Calculations on an O atom (bonded to 2 In and 1 Ga; 3.24 Å from the defect) at an O vacancy holding two H (charge +2; as one H on metal and a hydroxyl; the missing O was bonded to 2 In and 2 Ga; nearest metals Ga at 1.8 Å, Ga at 2.2 Å, In at 2.4 Å, In at 2.5 Å and Zn at 3.5 Å) in In-Ga-Zn oxide (amorphous, 4:2:3 metal atomic ratio) with HSE06 on r2SCAN geometries (remark: such values missed their lab check; a learned potential made the glass) yield a quadrupole coupling C_Q of ¹⁷O of 4.56 MHz.

With ωB97M-V//r2SCAN+rVV10, we obtain for the reaction RuCpEt(CO)2 → Ru(C5H5)Et(CO)* + CO (RuCpEt(CO)2 = dicarbonyl(cyclopentadienyl)(ethyl)ruthenium) at a full inhibitor layer of (dimethylamino)trimethylsilane (bound by SiMe3(NMe2) + H* → SiC3H9* + C2H7N; 0.7 per nm²) on methylated amorphous SiO2 as a model for SiOCH, with 2.8 Si–CH3 nm⁻² and 1.4 OH nm⁻² (cell footprint 1.45 nm²) (remark: not checked against measurements; one patch of a glass that a learned potential made; the separated products may be too high; the slab may have a lower form) a reaction energy (from the separated reactants to the separated products) of 1.20 eV.

With HSE06 + Boltzmann transport with a constant relaxation time, we obtain for body-centered cubic elemental magnesium (crystal structure from r2SCAN) (remark: the same calculation in r2SCAN missed its lab check on Hall coefficients for a constant mean free path; the lattice has imaginary phonons at 295 K in one or more functionals) an ordinary weak-field Hall coefficient at 295 K (negative if electron-like) of -0.451 ×10⁻¹⁰ m³/C.

Calculations on carbon in P6_3/mmc (graphitic phase, under uniaxial tensile stress along [0001]) with rev-vdW-DF2 (remark: the same calculation in r2SCAN+rVV10 missed its lab check) yield an ideal tensile strength (first peak of the true stress) of 2.21 GPa.

Calculations on LuPdSn in P-62m (crystal structure from r2SCAN) with HSE06 + Boltzmann transport with a constant mean free path (remark: not checked against measurements) yield a transverse orbital magnetoresistance Δρ/ρ (averaged over three axes, with field times mean free path at 100 T nm) of 1.3 %, a transverse orbital magnetoresistance Δρ/ρ (averaged over three axes, with field times mean free path at 1000 T nm) of 35 %, a longitudinal orbital magnetoresistance Δρ/ρ (averaged over three axes, with field times mean free path at 100 T nm) of 0.65 % and a longitudinal orbital magnetoresistance Δρ/ρ (averaged over three axes, with field times mean free path at 1000 T nm) of 15 %.

Calculations on an O atom (neighbours Ga at 1.87 Å (which has 4 O), Ga at 1.87 Å (3 O), Ga at 2.13 Å (5 O), In at 2.56 Å (6 O); 2.9 Å from the defect) at an O vacancy (charge +1; the missing O was bonded to 3 Ga and 1 Zn; nearest metals Ga at 1.7 Å, Ga at 2.0 Å, Ga at 2.4 Å, Zn at 2.6 Å and Ga at 3.6 Å) in amorphous In-Ga-Zn oxide (In:Ga:Zn = 1:4:1) with LAK on r2SCAN geometries (remark: not checked against measurements; a learned potential made the glass; this form is never the stable one in HSE06) yield an isotropic ¹⁷O hyperfine coupling of -31.7 MHz, a principal ¹⁷O hyperfine value (smallest in size) of -20.8 MHz, a principal ¹⁷O hyperfine value (middle in size) of -21.1 MHz and a principal ¹⁷O hyperfine value (largest in size) of -53.3 MHz.

With rev-vdW-DF2 on r2SCAN+rVV10 geometries, we obtain for a free-standing 1H-MoS2 monolayer with one top-face S monovacancy and a single He atom on the sheet (remark: r2SCAN+rVV10 missed its lab check on the few such cases measured) an adsorption energy (in its physisorption well on the upper side, negative if bound) of -0.026 eV.

Calculations on the reaction Si-O + H2O → Si-OH + H-O of one molecule with one Si-O bond in amorphous SiOₓ with x = 1.5 (modelled as Si44O66) (at one 1.64 Å bond picked as typical, with the attacked Si bonded to 4 O, and the leaving O to 2 Si at an angle of 124° to the bond) with transition-state theory on r2SCAN+rVV10 (remark: not checked against measurements; the glass is a bond-switching model; the highest of 2 saddles; a higher saddle may lie on the way; no tunnelling or back reaction) yield a log10 of the prefactor in s⁻¹ (including the zero-point term, 900 °C) of 11.8.

With PBEsol ΔSCF on r2SCAN+rVV10 geometries, we obtain for a Hf atom (bonded to 4 Cl, and to 2 O of the surface) of intact adsorbed HfCl4 on OH-terminated m-ZrO2(-111) (4.5 bridging OH nm⁻²) (surface coverage 0.75 nm⁻²) (remark: not checked against measurements; a bond of the surface opens; less sure for a transition metal in a compound) a core-level Hf 4f7/2 binding-energy shift (relative to Hf bonded to 4 Cl in gaseous HfCl4) of -2.55 eV.

With transition-state theory on r2SCAN-D4//PBE0-D3(BJ) with Lindemann falloff, we obtain for the gas-phase reaction SiCl(CH3)3 → Si(CH2)(CH3)2 + HCl (remark: the same calculation in ωB97M-V missed its lab check on main-group rates; the saddle lies below the separated products) a log10 of the rate constant in s⁻¹ (300 °C, in 100 Pa of N2) of -12.8.

With HSE06 on r2SCAN geometries, we obtain for a Ga atom (neighbours O at 1.89, 1.90 and 1.91 Å; nearest metal Zn at 3.02 Å; 1.78 Å from the defect) with the most spin in its sphere at an O vacancy (charge +1; the missing O was bonded to 3 In and 1 Ga; nearest metals Ga at 1.8 Å, In at 2.4 Å, In at 2.4 Å, In at 2.5 Å and Ga at 3.6 Å) in amorphous In-Ga-Zn oxide (In:Ga:Zn = 2:1:2) (remark: not checked against measurements; a learned potential made the glass; this method's Ga and In couplings were 30 to 70% too small in two measured radicals; the isotropic part lacks core polarization; this form is never the stable one in HSE06) an isotropic ⁶⁹Ga hyperfine coupling of 2340 MHz, a principal ⁶⁹Ga hyperfine value (smallest in size) of 2267 MHz, a principal ⁶⁹Ga hyperfine value (middle in size) of 2269 MHz and a principal ⁶⁹Ga hyperfine value (largest in size) of 2483 MHz.

Calculations on the gas-phase ligand exchange Ir(acac)(CO)2 + BCl3 → IrCl(CO)2 + BCl2OC(CH3)(CHC(CH3)(O)) (acac: acetylacetonate) with transition-state theory with Eckart tunneling on PW6B95-D3(BJ)//ωB97X-D3(BJ) (remark: not checked against measurements; overstated, as the saddle lies below the reactants) yield a log10 of the rate constant in cm³ molecule⁻¹ s⁻¹ (100 °C, high-pressure limit) of -16.0, a log10 of the rate constant in cm³ molecule⁻¹ s⁻¹ (200 °C, high-pressure limit) of -15.9, a log10 of the rate constant in cm³ molecule⁻¹ s⁻¹ (300 °C, high-pressure limit) of -15.7 and a log10 of the rate constant in cm³ molecule⁻¹ s⁻¹ (400 °C, high-pressure limit) of -15.6.

With r2SCAN+rVV10, we obtain for N on Se's site in GeAsSe in Pnna a distance from the N atom to its nearest neighbour, Ge (charge +1) of 1.92 Å, a displacement of the N atom from the lattice site (charge +1) of 1.37 Å, a distance from the N atom to its nearest neighbour, Ge (charge 0) of 1.84 Å, a displacement of the N atom from the lattice site (charge 0) of 0.66 Å, a distance from the N atom to its nearest neighbour, Ge (charge -1) of 1.81 Å and a displacement of the N atom from the lattice site (charge -1) of 0.50 Å.

Calculations on a P-on-Si substitution in nickel disilicide in Fm-3m with PBEsol + defect scattering theory (remark: not checked against measurements; the real crystal may never be dilute in its defects) yield a residual resistivity in the dilute limit of 4.16 μΩ cm per at.%.

Calculations on a Na-on-C substitution in 3C-carborundum in F-43m (q = +3, Na displaced from the lattice site after relaxation) with r2SCAN (remark: rough, as an atom is too loosely held to be harmonic) yield a stretching force constant between Na and C (the nearest C among the neighbors of Na and of its starting site) of 3.1 eV/Å², a stretching force constant between Na and Si (the nearest Si among the neighbors of Na and of its starting site) of 8.1 eV/Å², a stretching force constant between Na and Si (the 2nd to 3rd nearest Si among the neighbors of Na and of its starting site) of 7.8 eV/Å², a stretching force constant between Na and C (the 2nd to 3rd nearest C among the neighbors of Na and of its starting site) of 2.4 eV/Å² and a stretching force constant between Na and Si (the 4th nearest Si among the neighbors of Na and of its starting site) of 1.6 eV/Å².

Calculations on an O atom (bonded to 2 In and 3 Zn at 2.06 to 2.23 Å) in amorphous In-Zn oxide (In:Zn = 1:3) (defect-free, quenched sample 2) with r2SCAN (remark: such values missed their lab check; a learned potential made the glass) yield a quadrupole coupling C_Q of ¹⁷O of -1.51 MHz and a field-gradient asymmetry η of 0.76.

Calculations on the Au interstitial in IGZO in R3m with r2SCAN with HSE06 band edges (remark: a lower state may be missing; the guest may have taken a host atom's site; an unsure finite-size correction) yield a zero phonon line (electron capture at charge +3) of 1.79 eV, a relaxation energy (electron capture at charge +3) of 1.15 eV, a mean phonon energy (electron capture at charge +3) of 42 meV, a lower bound on the Huang Rhys factor (electron capture at charge +3) of 27.1, a classical barrier to nonradiative capture (electron capture at charge +3) of 0.09 eV and an emission width at 300 K (electron capture at charge +3) of 0.63 eV.

Calculations on the reaction cyclo[CH(SiI3)CHCHCHCH]* → cyclo[CH(SiI2)CHCHCHCH]* + I* on Si-terminated NbSi2(10-12) with RPBE//rev-vdW-DF2 (remark: the surface itself rearranges; the barrier may be too low, as DFT didn't follow the whole path; the reactant is unbound in this method, so this means little) yield an activation barrier from the adsorbed reactant of 0.62 eV.

With PBE0-D3(BJ)/SMD//B3LYP-D4, we obtain for the Si–O bond-breaking reaction of the SiO2 model cluster Si(OSiH3)3-OH with HF and HCl in water (associative reaction path, 1 M etchant as a preformed complex, 3 added explicit waters) (remark: this method missed its lab check) a Gibbs energy of the fifth transition state relative to the separated reactants (Si-O breaks, 25 °C) of 45.5 kJ/mol and a Gibbs energy of the product complex relative to the separated reactants (25 °C) of 7.4 kJ/mol.

Calculations on monoclinic (P21/c) ZrO2 with Gd on 3.12% of the cation sites and Ta on 3.12% of the cation sites (stress-free, one quasi-random Zr30GdTaO64 cell) with PBEsol (remark: not checked against measurements) yield an energy relative to the polar Pca21 phase of -48.7 meV per formula unit.

Calculations on nitrogen incorporated in place of oxygen in an amorphous oxide of In, Ga and Zn in the atomic ratio 3:1:1 (O site, original bond lengths 1.83 Å (Ga), 2.07 Å (In), 2.20 Å (In), Fermi energy at the CBM, relative to ½N2 and ½O2) with HSE06 (remark: a learned potential made the glass; not checked against measurements, and a related check on crystals missed; a single hole may be bound too weakly; one site in one model) yield a formation energy (charge 0) of 4.47 eV.

Calculations on gaseous SnMeF3 (name: trifluoro(methyl)tin) with B2GP-PLYP-D3(BJ)//ωB97X-D3(BJ) (remark: not checked against measurements) yield a vertical ionization energy of 12.65 eV, an adiabatic ionization energy of 11.54 eV, a vertical electron affinity of 0.28 eV, an adiabatic electron affinity of 1.31 eV and an anion vertical detachment energy of 3.05 eV.

Calculations on amorphous indium gallium oxide (In:Ga = 1:1 in atomic ratio) with interstitial hydrogen (sample #7, 180 atoms) with HSE06 (relaxed in HSE06) (remark: a learned potential made the glass; the activation energy is too high, to judge by measurements) yield a long-range migration barrier from the deepest site (charge +1) of 1.72 eV.

With harmonic transition-state theory on RPBE//rev-vdW-DF2, we obtain for the Si3H8* → SiH3SiH2SiH2* + H* step on the Si-terminated RhSi(011) slab (MnP prototype, axes b < a < c) (remark: it probably has a faster way to split; no saddle, as the path falls straight to the products; the reactant is unbound in this method, so this means little) a log10 of the forward rate constant in s⁻¹ (200 °C) of 12.2, a log10 of the forward rate constant in s⁻¹ (300 °C) of 12.4 and a log10 of the forward rate constant in s⁻¹ (400 °C) of 12.5.

With r2SCAN, we obtain for Ni on Al's site in Ni5Al3 in Cmmm (the 2b Al site, with the a axis shorter than b) a relaxation volume (192-site supercell) of -3.7 Å³, a distance from the defect atom to the nearest Ni atom of 2.40 Å and a Bader charge of the Ni defect atom of -0.35 e.

Calculations on the electron-induced heterolytic cleavage WF2Cl → WFCl⁺ + F⁻ in the gas phase with B2GP-PLYP-D3(BJ)//ωB97X-D3(BJ) (remark: not checked against measurements) yield a thermochemical threshold energy at 0 K of 10.40 eV.

With ωB97M(2)//PBE0-D3(BJ), we obtain for the gas-phase reaction MgBr2 + NH3 → MgBr(NH2) + HBr (remark: not checked against measurements) a reaction enthalpy at 298 K of 139.8 kJ/mol.

Calculations on I in place of one N atom in the top plane of the TiN(100) surface (I relaxes off the site) with rev-vdW-DF2 (remark: this method missed its lab check on pure metals; run without spin, though it may be magnetic; reference state: run without spin, though it may be magnetic) yield a segregation energy (from the like site 4.3 Å deep, negative if this site is favored) of -10.95 eV.

With B2GP-PLYP-D3(BJ)//ωB97X-D3(BJ), we obtain for the gas-phase dissociative ionization e⁻ + TiCp2Me2 → TiCpMe2⁺ + Cp + 2 e⁻ (remark: not checked against measurements) a thermochemical threshold energy at 0 K of 10.11 eV.

With r2SCAN+rVV10, we obtain for AlMe3 adsorbed on Ge(100)-(2×1), with one OH and one H on each dimer, and every OH on the same side of the row (0.78 intact molecules per nm²) (remark: at best metastable, as a reacted form is lower in r2SCAN+rVV10) a shortest bond from adsorbate Al to surface O of 1.92 Å and a largest change in Al-C bond length on adsorption of 0.042 Å.

Calculations on the reaction CH3OH* → CH2OH* + H* on Al-terminated RuAl(100) with optB88-vdW//rev-vdW-DF2 (remark: the same calculation in rev-vdW-DF2 missed its lab check) yield an activation barrier from the adsorbed reactant of 1.50 eV and an energy of the transition state relative to the gas-phase reactant of 0.71 eV.

Calculations on interstitial O at the (113) TB in C54-type TiSi2 (most stable site, one solute atom per 0.72 nm², with a the shortest axis and c the longest) with r2SCAN yield a shortest O-Si distance from the solute of 1.76 Å, a shortest O-Ti distance from the solute of 1.97 Å, a Bader charge of the O solute of -1.51 e and a Voronoi volume of the O solute of 10.7 Å³.